Computed values

When a freestanding 1.21 nm (110) film of Rh (metallic rhodium) (Fm-3m, #225) (9 atomic layers, with 9.8 N atoms/nm² adsorbed in an ordered layer on the top face, 300 K, current along [001]) is calculated with RPBE on rescaled r2SCAN geometries (remark: not checked against measurements; functionals differ widely on its moments), the width-normalised Sharvin conductance GSh/W is 17.4 G₀/nm, the ballistic Landauer conductance per cross-sectional area G/A is 1.10 ×10¹⁵ S/m², the ballistic conductance per area normalized to the bulk value is 0.472, the fraction of bulk conductivity at the same constant scattering time is 0.203 and the ballistic conductance normalized to the clean-film value in the same crystallographic direction is 0.692. We ran ωB97M-V/SMD//B3LYP-D4 with no outer waters on [Sn(SO4)(OH)(H2O)2]⁻(aq) (distorted seesaw, singlet, ligand bound by 1 sulfuryl O; ligand, in any protonation state: sulfate) and found that its Wiberg bond order from Sn to the ligand's sulfuryl O is 0.43, its bond order between tin and coordinated OH⁻ from Wiberg analysis is 0.66, its smallest WBI between Sn and a coordinated water molecule is 0.20 and its maximum tin–water bond order (Wiberg) is 0.21. We ran LDA + Kubo-Greenwood on PBEsol geometries on oxygen atoms inserted at random interstitial positions in Co2Si (dicobalt silicide) (Pnma, #62) (6.2 per 100 lattice sites, begun with parallel moments, atoms at rest, averaged over directions, two spin channels in parallel) (remark: not checked against measurements; may be somewhat high, as the method gives the perfect crystal a resistivity too; spin mixing could raise it; unreliable and perhaps mostly an artifact, as the method gives even the perfect crystal a sizable resistivity; the host has few or slow carriers, so it may be off severalfold; any ferromagnetism of this host is weak, and may not be real) and found that its residual resistivity ρ0 is 153 uOhm cm and its residual electrical resistivity normalized by defect concentration is 24 μΩ cm per % of sites. We ran r2SCAN+rVV10 on the band of the skeletal bend at CH bonded to two C and Pt (mixed with the rock of CH2 bonded to C and Ru; antisymmetric Pt-C stretch of CH3 bonded to Pt; one mode per cell) at the reacting site after the step Pt(MeCp)Me3 → C9H15Pt* + H* (Pt(MeCp)Me3 dissociates at a C-H bond of the ring's methyl) on p(2×2)-O on Ru(0001) at a quarter monolayer in hcp hollows (1.0 nm² cell) (remark: the product may have lower forms) and found that its weight of the assigned motion in the band is 34 %. When a surface O atom (bonded to 3 La, and to Si of the adsorbate; 0.6 Å above the adsorbate-free surface's top heavy atom) beside reacted SiCl4 (split into Cl3Si (on La and O) and Cl (on La)) on clean hexagonal La2O3(0001) (coverage 0.83 per nm²) is calculated with r2SCAN on r2SCAN+rVV10 geometries (remark: other products may be lower), the Bader charge on O in the ground state is -1.57 e. When a magnesium–silicon defect pair (Mg_Si–Si_N) in beta-silicon nitride (charge 0, spin 1/2, on the N site with 3 Si at a mean 1.73 Å, about Cs symmetry, nucleus: N with 3 Si at 1.72 to 1.74 Å, 3.68 Å from the atom with the most spin, mean of 2 alike) is calculated with r2SCAN on HSE06 geometries (remark: in a test radical the isotropic part was over 25% off the all-electron value), the ¹⁴N isotropic hyperfine coupling constant is 9.66 MHz and the axial part b of the ¹⁴N hyperfine interaction (A∥ = a_iso + 2b) is 1.06 MHz. We ran harmonic transition-state theory on rev-vdW-DF2 on cleavage of hydrogen from surface-bound CH3CC, with CH2CC and H both staying adsorbed, on NiAl(100) terminated by aluminum (remark: this method missed its lab check on barriers) and found that its log10 of the rate constant of the forward reaction in s⁻¹ at 200 °C is 1.1, its log10 of the rate constant of the forward reaction in s⁻¹ at 300 °C is 3.1, its log10 of the rate constant of the forward reaction in s⁻¹ at 400 °C is 4.5 and its log10 kb (s⁻¹ per site, unit coverages) at 300 °C is 0.3. When intact adsorbed hexafluoroacetylacetone (enol) on clean GaN(10-10) (coverage 1.01 per nm²) is calculated with r2SCAN on r2SCAN+rVV10 geometries (remark: at best metastable, as a reacted form is lower), the ΔE_vac relative to the adsorbate-free surface is 0.58 eV. We ran r2SCAN + one-dimensional multiphonon theory with HSE06 coupling on a nitrogen–vacancy defect pair (N_C–V_Si) in 4H-silicon carbide (on the hexagonal site of C and the quasi-cubic site of Si, net spin 1 μB at charge 0 and 2 μB at charge -1) (remark: may be a broken-symmetry spin state; other routes probably dominate; depends on where the coupling is taken; such values missed their lab check badly, and real capture can be far faster) and found that its direct multiphonon hole capture cross-section at 300 K, charge state -1 is 1.3e-18 cm². When the reaction O-AlMe2* + H2O2 → O-AlMe(OMe)* + H2O (oxidant's insertion; following O-H* + AlMe3 → O-AlMe2* + CH4; the grafted Al is bonded to one O and one OH of the surface) on (101)-oriented alpha-cristobalite SiO2 with a silanol number of 4.9 OH/nm2 (all single silanols) (1.63 nm² cell) is calculated with transition-state theory on HSE06-D3(BJ)//r2SCAN+rVV10 (remark: not checked against measurements; a lower path may exist), the log10 of the gas-surface reaction rate per available site (s⁻¹) at a reactant partial pressure of 1 Torr and 100 °C is 0.2, the log10 of the gas-surface reaction rate per available site (s⁻¹) at a reactant partial pressure of 1 Torr and 200 °C is 0.9, the log10 of the gas-surface reaction rate per available site (s⁻¹) at a reactant partial pressure of 1 Torr and 300 °C is 1.4, the log10 of the gas-surface reaction rate per available site (s⁻¹) at a reactant partial pressure of 1 Torr and 400 °C is 1.8, the lg(k/s⁻¹) for passage over the barrier from the adsorbed state at 100 °C is 1.1 and the lg(k/s⁻¹) for passage over the barrier from the adsorbed state at 200 °C is 3.9. We ran HSE06 at r2SCAN's lattice on a carbon–yttrium defect pair (C_Al–Y_Al) in alpha-aluminium oxide (R-3c, #167) (charge +2, C1 symmetry, local vibrational mode: the 2nd highest of 3) (remark: its lab check passed, but had no case like this) and found that its harm. freq. is 1448 cm-1. When an O atom (bonded to 2 In and 2 Ga; 2.94 Å from the defect) at interstitial H (charge -1; as a hydroxyl; nearest metals Ga at 2.4 Å, In at 2.7 Å, Ga at 2.8 Å, Ga at 3.0 Å and Ga at 3.0 Å) in a-In–Ga–Zn–O with cation ratio In:Ga:Zn = 3:2:1 is calculated with LAK on r2SCAN geometries (remark: such values missed their lab check; a learned potential made the glass; metals trap two of the electrons, and in HSE06 such forms are almost never as stable as charge +1), the C_Q(¹⁷O) is -3.29 MHz. We ran LAK on r2SCAN geometries on an O atom (bonded to 3 Ga; 3.46 Å from the defect) at interstitial H (charge +1; as a hydroxyl; nearest metals Ga at 2.3 Å, Ga at 2.4 Å, Ga at 2.4 Å, Ga at 2.5 Å and Ga at 2.9 Å) in Ga2O3 with an amorphous structure (remark: such values missed their lab check; a learned potential made the glass) and found that its C_Q(¹⁷O) is 6.57 MHz. When diffusion of the Si vacancy along the coincidence interface of Si-terminated CoSi2(111) with Ru(0001) (matched at 7:13 surface cells, rotated by 5.2°, Ru strained by 2% and 2%) is calculated with DFT-r2SCAN (remark: this method missed its lab check; an idealized interface), the defect segregation energy with respect to bulk CoSi2 (negative = bound) is -0.49 eV. When chromium substituting for gallium in CuAu-type InGaAs2 (net spin 3 μB at charge 0 and 4 μB at charge -1) is calculated with DFT-HSE06, the mass-weighted displacement ΔQ between charge states 0 and -1 is 2.97 amu^½ Å and the peak atomic displacement for the 0/-1 charge-state pair is 0.13 angstrom. When one N2 molecule in amorphous-phase SnO2 (at one cell's lowest site, centred 1.88 Å from the nearest atom of the undisturbed glass, closest contact N to O 2.39 Å) is calculated with PBE0-D3(BJ) on r2SCAN+rVV10 geometries (remark: not checked against measurements; a learned potential made the glass; for the intact gas, which may also react with the glass), the dissolution energy (referenced to the free gas, negative if favorable) is 2.27 eV. We ran RPBE//r2SCAN+rVV10 on the etch step CH2F2(g) → CH2F (on 1 Ge) + F (on 1 Si) (CH2F2 breaking its C-F bond) on bare Si0.5Ge0.5(100), with buckled dimers (p(2×2)) (1.22 nm² cell) (remark: not checked against measurements; one random arrangement of the alloy) and found that its E(TS) − E(adsorbed reactants) is 0.51 eV, its transition-state energy relative to the separated reactants is 0.70 eV, its reverse activation energy is 2.51 eV and its overall barrier height (largest energy of any state relative to any preceding state) is 0.70 eV. When a C atom (bonded to 1 C at 1.65 Å and 3 Si at 1.91 to 1.95 Å; bonded to the added C; 5.5 Å into the 4H-SiC from the interface) at C on Si's site (charge 0; 6.8 Å into the 4H-SiC from the interface) in a stack of nitrided SiO2 on 4H-SiC(11-20) is calculated with HSE06 ΔSCF (remark: atoms' shifts narrowly missed their lab check; one small model of the interface), the C 1s binding energy shift with respect to the same atom without the defect is 0.69 eV. When the reaction CH3* + H* → CH4(g) (recombinative desorption) at facing atoms of two dimer rows (Si-CH3 and Si-H) on Si(001) 2x1 (rest of the surface covered with H) (2.36 nm² cell) is calculated with RPBE//r2SCAN+rVV10 (remark: not checked against measurements), the reaction energy to the separated products is 1.75 eV, the E_adsorbed products − E_reactants, before desorption is 1.83 eV and the energy of desorption of the volatile reaction product is -0.08 eV. When an ordered alloy with C substituting for 1 of 8 N atoms in TiN (titanium mononitride) (Fm-3m, #225) (neutral Ti8N7C cell of symmetry Fm-3m, in tension along [100], other stresses relaxed) is calculated with DFT-r2SCAN, the separation of the titanium–nitrogen neighbours most extended by the load at 12.5% applied tensile strain is 2.605 angstrom, the separation of the titanium–nitrogen neighbours most extended by the load at 15% applied tensile strain is 2.705 angstrom, the separation of the titanium–nitrogen neighbours most extended by the load at 17.5% applied tensile strain is 2.794 angstrom and the separation of the titanium–nitrogen neighbours most extended by the load at 20% applied tensile strain is 2.879 angstrom. When a Ga atom (bonded to 4 O; 3.99 Å from the defect) at an O vacancy holding one H (charge +1; as H on metal; the missing O was bonded to 3 Ga; nearest metals Ga at 1.6 Å, Ga at 1.9 Å, Ga at 3.0 Å, Ga at 3.2 Å and Ga at 3.6 Å) in amorphous Ga-Zn oxide (Ga:Zn = 5:1) is calculated with DFT-r2SCAN (remark: not checked against measurements; a learned potential made the glass; includes a lasting rearrangement of the glass; without the cell's charged background, about 0.2 eV higher per unit of positive charge; with the core hole its sign may differ), the initial-state Ga 1s binding energy relative to the average for gallium in the defect-free film is 0.22 eV and the ΔEB(Ga 1s, initial state) with respect to the same site in the defect-free cell is 0.15 eV. When the reaction Zr(CH3)(Cp)* → Zr(CH3)* + (Cp)* on Al-terminated D023-ZrAl3(110) is calculated with rev-vdW-DF2, the length of the breaking Zr-C bond in the transition state is 3.12 angstrom, the modulus of the imaginary harmonic frequency of the transition structure on a rigid slab is 66 cm-1, the net adsorbate charge at the transition state from Bader analysis is 0.00 e and the ΔE_ZPE‡ for the forward reaction is -0.12 eV. We ran DD-PBE0 on HSE06 geometries on a lanthanum–vacancy defect pair (La_Hf–V_O) in polar orthorhombic hafnium dioxide (Pca2_1, #29) (charge 0, spin 1/2, on the O site with 3 Hf at a mean 2.10 Å, about C1 symmetry) (remark: the electron may be partly the host's own) and found that its summed spin population Σρ(Hf) is 0.47 electrons, its summed spin population Σρ(La) is 0.20 electrons and its summed spin population Σρ(O) is 0.33 electrons. We ran LAK on r2SCAN geometries on a Zn atom (bonded to 5 O; 2.55 Å from the defect) at interstitial H (charge -1; as a hydroxyl; nearest metals Zn at 2.4 Å, Ga at 2.4 Å, Ga at 2.4 Å, Zn at 2.5 Å and Ga at 2.6 Å) in amorphous Ga-Zn oxide (Ga:Zn = 2:1) (remark: such values missed their lab check; a learned potential made the glass; metals trap two of the electrons; includes a lasting rearrangement of the glass) and found that its ⁶⁷Zn NMR quadrupolar coupling parameter C_Q is 10.6 MHz. When an O vacancy near the interface of HfO2 on SiO2 on Si(001) (4.6 Å into the amorphous HfO2 from interface 3, the second interface of SiO2 with HfO2, at a site bonded to 3 Hf, Fermi level at the VBM of Si, against O2 molecules) is calculated with HISS (remark: one site in one model; includes a wider rearrangement of the stack; not converged with the cell's size; a lower structure may be missing; not checked against measurements), the ΔEf, charge state +2 is 4.92 eV. We ran ωB97M-V//r2SCAN+rVV10 on the reaction Sc(hfac)* + Hhfac(g) → Sc(hfac)2* + H* (on O) at a top Sc atom (originally bonded to 5 O) on bare bixbyite Sc2O3(111) (1.67 nm² cell) (remark: not checked against measurements; a state may be metastable) and found that its reaction energy of the ligand's uptake is -2.17 eV. When the gas-phase abstraction IrH(CO)4 + O → Ir(CO)4 + OH is calculated with transition-state theory with Eckart tunneling on r2SCAN-D4//ωB97X-D3(BJ) (remark: not checked against measurements; overstated, as the saddle lies below the reactants; strong spin-orbit coupling is left out), the log₁₀ of the second-order rate constant (cm³ molecule⁻¹ s⁻¹) in the infinite-pressure limit at 100 °C is -9.5, the log₁₀ of the second-order rate constant (cm³ molecule⁻¹ s⁻¹) in the infinite-pressure limit at 200 °C is -9.8, the log₁₀ of the second-order rate constant (cm³ molecule⁻¹ s⁻¹) in the infinite-pressure limit at 300 °C is -10.0 and the log₁₀ of the second-order rate constant (cm³ molecule⁻¹ s⁻¹) in the infinite-pressure limit at 400 °C is -10.2. When a tellurium–vacancy defect pair (Te_As–V_Ga) in zinc-blende gallium(III) arsenide (F-43m, #216) (charge -1, spin 1/2, about Cs symmetry, nucleus: As with 4 Ga at 2.45 to 2.47 Å, 4.05 Å from the atom with the most spin) is calculated with r2SCAN on HSE06 geometries (remark: sensitive to the k-mesh; rough, as it's sensitive to the k-mesh), the ⁷⁵As nuclear quadrupole coupling constant is 7.87 MHz. We ran DFT-PBEsol on a single Au adatom at a close-packed step of Pt(100) (remark: the same calculation in r2SCAN+rVV10 missed its lab check on barriers) and found that its terrace hopping barrier, upper terrace is 0.702 eV, its activation energy for adatom hopping along the foot of the step is 0.458 eV, its energy barrier for an adatom at the upper step edge to hop down to the lower terrace is 0.700 eV, its step-edge (Ehrlich–Schwoebel) barrier for interlayer hopping, descent saddle minus terrace saddle is -0.038 eV, its energy barrier for an adatom at the upper step edge to descend by exchange with a step-edge atom is 1.356 eV and its ΔEES for the exchange mechanism, ETS(descent) − ETS(terrace) is 0.618 eV. When the gas-phase proton-transfer reaction WO(OH)Cl3 + H2O → WO(OH)2Cl2 + HCl is calculated with transition-state theory with Eckart tunneling on PBE0-D3(BJ)//ωB97X-D3(BJ) (remark: the same calculation in ωB97M-V missed its lab check on rates), the log₁₀ of the second-order rate constant (cm³ molecule⁻¹ s⁻¹) in the infinite-pressure limit at 100 °C is -14.0, the log₁₀ of the second-order rate constant (cm³ molecule⁻¹ s⁻¹) in the infinite-pressure limit at 200 °C is -14.0, the log₁₀ of the second-order rate constant (cm³ molecule⁻¹ s⁻¹) in the infinite-pressure limit at 300 °C is -13.9 and the log₁₀ of the second-order rate constant (cm³ molecule⁻¹ s⁻¹) in the infinite-pressure limit at 400 °C is -13.9. We ran HSE06 on r2SCAN geometries on InSb (F-43m) with Cd on 3.12% of the In sites (4.5×10²⁰ cm⁻³) (periodic array of neutral dopants, at the undoped r2SCAN+rVV10 lattice, no spin-orbit coupling) (remark: not checked against measurements) and found that its VBM shift upon doping, with host-core alignment is 0.073 eV, its retained spectral weight at the valence band maximum (VBM) is 99 %, its Cd contribution to the valence band maximum is 1.1 %, its EC(doped) − EC(undoped) with the host cores aligned is 0.065 eV, its Bloch spectral weight of the CB edge is 98 % and its Cd character at the bottom of the conduction band is 0.9 %. When (CH3)2NNH2(ad) → CH3N(CH2)NH2(ad) + H(ad) on EtCp/Ir(111) (EtCp precoverage 1.9 × 10¹⁴ cm⁻²) (1.61 nm² cell) is calculated with optB88-vdW//rev-vdW-DF2 (remark: the same calculation in rev-vdW-DF2 missed its lab check on clean surfaces' barriers), the intrinsic activation energy of the surface step, from the adsorbed reactant is 0.82 eV.